First-principles data

[DFT (PBEsol)] Ag2CdGeS2Se2 in Fmm2: formation energy per atom = -0.3 eV/atom
[r2SCAN meta-GGA] Cu3AgO4 (copper silver oxide) in P2: formation energy per atom = -0.6 eV/atom